PET-OMAD-S (machine-learned potential) predicts that Al5C3N in P63mc (+1% uniaxial strain along [11-20], other dimensions held) has an energy relative to the unstrained cell of 1.077 meV/atom and a uniaxial stress, positive in tension of 3.036 GPa.